{"formula": "moissanite-6H (SiC)", "case": "P63mc configuration 2 prior to optimization", "xc": "PET-OMAD-S (machine-learned potential)", "total energy per atom referenced to the zinc-blende (B3) structure [meV/atom]": 1.54}